hydrogen-passivated silicon (001) surface with 2×1 periodicity, reaction BCl3(g) + H* → BCl2* + HCl(g) (exchange with a surface group; the two bonds swap partners) at a surface Ge atom next to Si, cell cross-section 2.36 nm² parallel to the surface
functional: r²SCAN+rVV10
TS distance between the B and Ge atoms that become bonded: 2.22 Å
TS distance between the Cl and H atoms that become bonded: 1.56 Å
transition-state interatomic distance of the Ge–H bond broken in the reaction: 1.97 Å
transition-state interatomic distance of the B–Cl bond broken in the reaction: 2.33 Å
lower bound on the magnitude of the imaginary frequency at the transition state: 651 1/cm